cubic gallium monophosphide, point defect H$_{i}$, N↑ − N↓ equivalent to 1 μB at q = 0 and 0 μB at q = -1, higher-lying local minimum at q = 0 by DD-r2SCAN (remark: one charge is never the lowest (negative U); such barriers missed their lab check, and real ones can be far lower) → Marcus capture barrier (hole capture at charge -1) 0.04 eV
4H-SiC (P63mc), Mg on Si's site next to interstitial C, on the quasi-cubic site of Si, net spin 0 μB at charge 0 and 1 μB at charge -1 by DD-r2SCAN (remark: other motions may carry the capture; such barriers missed their lab check, and real ones can be far lower) → Marcus capture barrier (electron capture at charge 0) 0.21 eV
rutile titanium(IV) oxide (P4$_2$/mnm), point defect Os$_{Ti}$, spin magnetic moments of 0 and 1 μB in charge states +4 and +3, respectively by r2SCAN meta-GGA (remark: an unsure charge correction; depends on the cell's size; such barriers missed their lab check, and real ones can be far lower) → Marcus capture barrier (electron capture at charge +4) 0.53 eV
α-quartz silicon(IV) oxide (P3$_2$21), nearest-neighbor Sn$_{Si}$–Ge$_{Si}$ pair, spin magnetic moments of 0 and 1 μB in charge states 0 and -1, respectively by DD-r2SCAN (remark: the same atoms are lower as another defect; one vibration describes it poorly; other motions may carry the capture; such barriers missed their lab check, and real ones can be far lower) → Marcus capture barrier (electron capture at charge 0) 0.04 eV
monoclinic zirconium oxide (P2$_1$/c), point defect Se$_{O}$, O site surrounded by 3 Zr atoms averaging 2.09 Å away, m$_{tot}$(q = +1) = 1 μB, m$_{tot}$(q = 0) = 0 μB by DD-r2SCAN (remark: it has rearranged away from the named sites; one charge is never the lowest (negative U); such barriers missed their lab check, and real ones can be far lower) → Marcus capture barrier (electron capture at charge +1) 1.42 eV
tetragonal strontium titanium oxide, point defect Ir$_{Ti}$, spin magnetic moments of 3 and 2 μB in charge states +2 and +1, respectively by HSE06 hybrid DFT (remark: the carrier changes its orbital on the way; depends on the cell's size; may include a distortion of the host itself; such barriers missed their lab check, and real ones can be far lower) → Marcus capture barrier (electron capture at charge +2) 0.41 eV, classical capture barrier from the configuration-coordinate curves (hole capture at charge +1) 0.05 eV, Marcus capture barrier (hole capture at charge +1) 0.05 eV
baddeleyite-type hafnium dioxide, nearest-neighbor H$_{i}$–V$_{Hf}$ pair, spin magnetic moments of 1 and 0 μB in charge states -2 and -3, respectively by r2SCAN meta-GGA (remark: one charge is never the lowest (negative U); from an extrapolated curve; such barriers missed their lab check, and real ones can be far lower) → Marcus capture barrier (electron capture at charge -2) 1.28 eV
diamond cubic elemental silicon (Fd$\bar{3}$m), nearest-neighbor Fe$_{i}$–Al$_{Si}$ pair, spin magnetic moments of 4 and 3 μB in charge states +1 and 0, respectively by DD-r2SCAN (remark: such barriers missed their lab check, and real ones can be far lower) → Marcus capture barrier (electron capture at charge +1) 1.95 eV, Marcus capture barrier (hole capture at charge 0) 0.00 eV
wurtzite aluminium nitride (P6$_3$mc), nearest-neighbor V$_{N}$–Ca$_{Al}$ pair, spin magnetic moments of 1 and 0 μB in charge states +1 and 0, respectively by DD-r2SCAN (remark: such barriers missed their lab check, and real ones can be far lower) → Marcus capture barrier (electron capture at charge +1) 1.76 eV, Marcus capture barrier (hole capture at charge 0) 0.21 eV
germanium-I, nearest-neighbor S$_{Ge}$–Al$_{Ge}$ pair, spin magnetic moments of 0 and 1 μB in charge states +1 and 0, respectively by HSE06 hybrid DFT (remark: depends on the cell's size; such barriers missed their lab check, and real ones can be far lower) → Marcus capture barrier (electron capture at charge +1) 0.26 eV, classical capture barrier from the configuration-coordinate curves (hole capture at charge 0) 1.05 eV, Marcus capture barrier (hole capture at charge 0) 1.58 eV
ordered Hf$_{0.5}$Zr$_{0.5}$O$_2$ (Pc), point defect S$_{O}$, at an O site coordinated by 2 Hf and 2 Zr (mean distance 2.19 Å), magnetic moment 0 μB in charge state +4 and 1 μB in charge state +3, metastable configuration in charge state +3 by HSE06 hybrid DFT (remark: it has rearranged away from the named sites; one charge is never the lowest (negative U); the carrier changes its orbital on the way; one vibration describes it poorly; such barriers missed their lab check, and real ones can be far lower) → Marcus capture barrier (electron capture at charge +4) 0.01 eV
theta-aluminium oxide, point defect V$_{Al}$, Al site surrounded by 4 O atoms averaging 1.77 Å away, m$_{tot}$(q = 0) = 3 μB, m$_{tot}$(q = -1) = 2 μB by DD-r2SCAN (remark: the spin is unsure; such barriers missed their lab check, and real ones can be far lower) → Marcus capture barrier (hole capture at charge -1) 0.06 eV
bixbyite indium sesquioxide (Ia$\bar{3}$), point defect N$_{i}$, spin magnetic moments of 2 and 1 μB in charge states +1 and 0, respectively by HSE06 hybrid DFT (remark: the host also self-traps holes; from an extrapolated curve; such barriers missed their lab check, and real ones can be far lower) → Marcus capture barrier (hole capture at charge 0) 0.21 eV
monoclinic gallia, point defect Na$_{Ga}$, Ga site surrounded by 6 O atoms averaging 2.00 Å away, m$_{tot}$(q = +2) = 2 μB, m$_{tot}$(q = +1) = 1 μB by DD-r2SCAN (remark: such barriers missed their lab check, and real ones can be far lower) → Marcus capture barrier (electron capture at charge +2) 1.78 eV
cubic gallium monoarsenide, point defect Cl$_{As}$, spin magnetic moments of 1 and 0 μB in charge states +1 and 0, respectively by r2SCAN meta-GGA (remark: one charge is never the lowest (negative U); one vibration describes it poorly; from an extrapolated curve; such barriers missed their lab check, and real ones can be far lower) → Marcus capture barrier (electron capture at charge +1) 0.11 eV, classical capture barrier from the configuration-coordinate curves (hole capture at charge 0) 0.09 eV, Marcus capture barrier (hole capture at charge 0) 0.00 eV
cuprite (dicopper oxide), point defect Mg$_{Cu}$, spin magnetic moments of 0 and 1 μB in charge states +1 and 0, respectively by HISS (remark: it has rearranged away from the named sites; such barriers missed their lab check, and real ones can be far lower) → Marcus capture barrier (electron capture at charge +1) 0.20 eV
wurtzite GaN (P63mc), Ca on Ga's site next to Cd on Ga's site, net spin 0 μB at charge 0 and 1 μB at charge -1 by HISS (remark: the spin is unsure; may be a broken-symmetry spin state; the carrier's state changes on the way, so the curve is extrapolated; such barriers missed their lab check, and real ones can be far lower) → Marcus capture barrier (electron capture at charge 0) 2.34 eV
zinc-blende Si$_{0.5}$Ge$_{0.5}$, point defect Cu$_{Si}$, atomically ordered alloy, net magnetization 1 μB/cell (q = 0), 0 μB/cell (q = -1) by HISS (remark: the spin is unsure; a lower electronic state was found; other motions may carry the capture; the carrier changes its orbital on the way; such barriers missed their lab check, and real ones can be far lower) → Marcus capture barrier (electron capture at charge 0) 0.77 eV
beta-trisilicon tetranitride, nearest-neighbor V$_{N}$–C$_{Si}$ pair, N site with 3 Si ligands, mean bond length 1.73 Å, net spin moment 1 μB when the charge is 0 and 0 μB when it is -1, metastable geometry at charge -1 by DD-r2SCAN (remark: other motions may carry the capture; such barriers missed their lab check, and real ones can be far lower) → Marcus capture barrier (electron capture at charge 0) 0.11 eV
carbon (C) (Fd$\bar{3}$m), nearest-neighbor O$_{C}$–Be$_{C}$ pair, spin magnetic moments of 0 and 1 μB in charge states 0 and -1, respectively by HSE06 hybrid DFT (remark: other motions may carry the capture; the carrier changes its orbital on the way; such barriers missed their lab check, and real ones can be far lower) → Marcus capture barrier (electron capture at charge 0) 0.97 eV, Marcus capture barrier (hole capture at charge -1) 0.37 eV
hexagonal lanthanum(III) oxide (P$\bar{3}$m1), point defect Cr$_{La}$, spin magnetic moments of 2 and 3 μB in charge states +1 and 0, respectively by DD-r2SCAN (remark: such barriers missed their lab check, and real ones can be far lower) → Marcus capture barrier (electron capture at charge +1) 0.23 eV
cubic yttrium(III) oxide, point defect Zr$_{Y}$, Y site with 6 O ligands, mean bond length 2.28 Å, net spin moment 0 μB when the charge is +1 and 1 μB when it is 0, metastable geometry at charge +1 by r2SCAN meta-GGA (remark: the host also self-traps holes; from an extrapolated curve; such barriers missed their lab check, and real ones can be far lower) → Marcus capture barrier (hole capture at charge 0) 2.17 eV